Calculations on Zn at the (202̄1)[12̄10] symmetric tilt boundary in hexagonal close-packed Ru (with 1.39 solute atoms per square nanometre) with r²SCAN (remark: this method missed its lab check) yield a segregation energy from its most stable site in bulk Ru (negative if bound) (most stable site) of -0.75 eV.